Simulation summary

With derived from r²SCAN and from the RPA on formation and cohesion (on r²SCAN's orbitals), we obtain for FePTe [No. 14] a shift in formation energy E$_f$ on going from DFT to RPA of -0.12 eV atom⁻¹.
Calculations on Lu$_4$Y$_8$Fe$_4$GaPb [No. 71] with DFT (r2SCAN) yield a largest atomic magnetic moment of 2.17 μ_B, a μ_0M_s of 0.00 T, an absolute spin polarisation at the Fermi level of 0.00 % and an energy by which FM order is favored over the best competing order of -5.1 meV per magnetic atom.